compound  space group  system  theory  remark  result  expt.
InAg<sub>2</sub>MgF<sub>7</sub> weberite  -  -  r²SCANh  -  calculated width of the largest electronic gap close to E<sub>F</sub> 2.938 eV; calculated occupied-unoccupied gap 2.938 eV  -
orthorhombic Zn<sub>3</sub>AuPd<sub>5</sub>Mg<sub>3</sub>  Imm2  -  optB88-vdW  -  density of states N(E) averaged over approximately E<sub>F</sub> ± 0.4 eV 0.260 states/eV per atom  -
cubic Y2O3  Ia-3  As substituting for O, 1 in 24  HSE06 hybrid DFT  -  calculated width of the largest electronic gap close to E<sub>F</sub> 1.742 eV; calculated occupied-unoccupied gap 1.742 eV; M<sub>tot</sub> per cell 1 μ_B; maximum spin magnetic moment on a single atom 0.302 μ_B  undoped Y2O3 (Ia-3): band gap 5.6 eV (approximate)
trigonal Mg<sub>5</sub>SrP<sub>4</sub>  P-3m1  -  MACE-MPA-0 (machine-learned potential)  without LO-TO splitting  ω<sub>max</sub>(Γ) 321 cm⁻¹  -
(010) monoclinic LaCaO<sub>4</sub> surface  Cm  6.0 Å film  GGA-PBEsol  -  work function φ 4.4 eV  -
TiIrCo4  F-43m  -  r2SCAN meta-GGA  doubtful  ΔE<sub>f</sub> -0.3 eV/atom  -
Li2PbGeCl6  R3  Na substituting for Li (site 1 of 2), 1 in 6  r2SCAN meta-GGA  -  unit-cell parameter a 6.929 Å; lattice constant c 18.51 Å; avg. dopant–NN distance (6 neighbors) 2.735 Å; relative change in mean atomic volume 3.266 %  -
orthorhombic IrMo<sub>3</sub>Ta<sub>4</sub>  Pmmm  substitutional Hf on the Ta site (Hf<sub>Ta</sub>) (next to 4 Ir and 4 Mo), 25% Hf  rVV10  doubtful: the average over energy may be far from the value at the Fermi level itself, and can even change the other way  density of states N(E) averaged over approximately E<sub>F</sub> ± 0.4 eV 0.625 states/eV per atom  -
(010) monoclinic Ti<sub>2</sub>NbHfC<sub>4</sub> surface  Cm  4.7 Å film  SevenNet-0 (machine-learned potential)  -  surface energy σ 3.4 J/m²  -
tetragonal GaInAsSb  P-4m2  neutral interstitial Cu (Cu<sub>i</sub>), 32-atom cell, from the pure elements  GGA-PBEsol  -  energy of formation 1.2 eV  -
(001) monoclinic BiLuO<sub>4</sub> surface  P2/c  10.8 Å film  r2SCAN meta-GGA  -  average nearest-neighbor distance 2.062 Å; film thickness (nucleus to nucleus) 10.24 Å; closest atom–atom distance 2.006 Å  -
(110) tetragonal Cu<sub>3</sub>Ag surface  P4/mmm  9.5 Å film  optPBE-vdW  -  work function φ 4.7 eV  -
(110) tetragonal In<sub>2</sub>Sc<sub>3</sub>Mg surface  P4/mmm  5.0 Å film  SCAN+rVV10  -  density of states N(E) averaged over approximately E<sub>F</sub> ± 0.2 eV 1.098 states/eV per atom  -
zincblende BN  -  substitutional In on the B site (In<sub>B</sub>), 1 in 27  PBEsol+D3  doubtful: it includes the strain energy of another functional's geometry  substitution energy E<sub>sub</sub> 10.6 eV  -
triclinic Au<sub>4</sub>C<sub>6</sub>Se<sub>5</sub>S  P1  -  GGA-PBEsol  -  ΔE<sub>f</sub> 0.2 eV/atom  -
orthorhombic CuSiO<sub>3</sub>  Pmma  -  optB88-vdW  not the ground state  maximum spin magnetic moment on a single atom 0.640 μ_B  -
tetragonal CoHfSi  P4/nmm  substitutional Ni on the Co site (Ni<sub>Co</sub>), 1 in 8  TM  doubtful: it includes the strain energy of another functional's geometry  substitution energy E<sub>sub</sub> 0.0 eV  -
(10-10) trigonal CuNi<sub>2</sub>Co<sub>2</sub> surface  P-3m1  6.4 Å film  HSE06 hybrid DFT  doubtful  work function φ 3.9 eV  -
monoclinic SbSeS  Cm  -  PET-OMat-S+D3(BJ) (machine-learned potential)  -  ΔE<sub>f</sub> -0.3 eV/atom  -
tetragonal Hg<sub>4</sub>MgO<sub>5</sub>  I4/m  -  MACE-MPA-0 (machine-learned potential)  -  B<sub>0</sub> 64 GPa  -
monoclinic Ti<sub>2</sub>CdMgN<sub>4</sub>  Pc  -  HSE06 hybrid DFT  doubtful: the cell and its end members may not have kept one structure  CdTiN<sub>2</sub>–MgTiN<sub>2</sub> mixing energy (Pna21 endmembers as reference) 19.05 meV/atom  -
rhombohedral InHf<sub>2</sub>N  R-3m  substitutional As on the N site (As<sub>N</sub>), 1 in 7  SCAN+rVV10  -  density of states N(E) averaged over approximately E<sub>F</sub> ± 0.4 eV 0.379 states/eV per atom  -
cubic ZnCoZrSc  F-43m  -  HSE06 hybrid DFT  -  ΔE<sub>f</sub> -0.1 eV/atom  -
trigonal CaSrGe  P31m  substitutional Ta on the Sr site (Ta<sub>Sr</sub>), 1 in 9  GGA-PBEsol  -  substitution energy E<sub>sub</sub> 3.6 eV  -